Computed values

AlZnAu2Mg (P3m1) by r2SCAN → calculated bandgap energy 0.00 eV
AuKCl2 (C2/m) by mBEEF → calculated bandgap energy 3.98 eV
ordered CdGeP1.5As0.5 (C2) by r2SCAN0 → calculated bandgap energy 2.19 eV
ordered InSb0.75P0.25 (P-43m) by r2SCAN (remark: doubtful: the gap is so narrow that the bands may be crossed or inverted) → calculated bandgap energy 0.04 eV
SnTiZrS6 (P1) by HSE06+D3(BJ) → calculated bandgap energy 1.26 eV
Al2Rh6B (Fm-3m), (1 1 1) facet, thickness t = 18.0 Å by PBEsol → calculated bandgap energy 0.00 eV
Bi2In6Co (P-62m), (10-10) facet, thickness t = 13.8 Å by r2SCAN+rVV10 → calculated bandgap energy 0.00 eV
LaAsP (P2_1/c), (0 1 0) facet, thickness t = 13.4 Å by HSE06 → calculated bandgap energy 0.00 eV
manganese gallate (C2/m), (1 1 0) facet, thickness t = 11.5 Å by PBEsol+DMFT (remark: not the ground state) → calculated bandgap energy 2.75 eV
AlIn2NAs2 (P3m1), (11-20) facet, thickness t = 5.9 Å by HSEsol → calculated bandgap energy 1.06 eV
KOsOCl4 (P-1) by LDA → calculated bandgap energy 0.00 eV
zinc selenide (Pmmn), (0 1 0) facet, thickness t = 12.3 Å by HSE12s → calculated bandgap energy 2.83 eV [observed: bulk ZnSe (zincblende, F-43m): band gap = 2.67 eV]
Pt3Co (P4/mmm), (1 1 0) facet, thickness t = 5.8 Å by r2SCAN → calculated bandgap energy 0.00 eV
Ni4Mn2PtFe (Amm2) by r2SCAN → calculated bandgap energy 0.00 eV
ZnAuLa2Si2 (P-6m2), (11-20) facet, thickness t = 6.4 Å by PBEsol → calculated bandgap energy 0.00 eV
Pt4TiSi3 (Cmm2) by HSE03 → calculated bandgap energy 0.00 eV
LaYIrGa (Amm2), (010) surface, 4.2 Å film by BEEF-vdW → calculated bandgap energy 0.00 eV
Pt3Cu4 (R3m), (11-20) surface, 5.3 Å film by HISS → calculated bandgap energy 0.00 eV
Hf4Ru3Ir (I4/mmm) by r2SCAN → calculated bandgap energy 0.00 eV
ordered Ga0.75Al0.25As0.875Sb0.125 (Cm) by HSE06 → calculated bandgap energy 1.25 eV
Ba4SeSTe2 (Pmm2) by r2SCAN → calculated bandgap energy 1.98 eV
Cu2MgGeSe4 (I-42m), (1 0 0) facet, thickness t = 11.4 Å by r2SCAN+D3(BJ) → calculated bandgap energy 0.76 eV
NiSi, (001) film, about 8 Å thick by HSE06 → calculated bandgap energy 0.00 eV
InGaS2 (Cm), sheet, 1 layer by HSE06+D3 → calculated bandgap energy 2.74 eV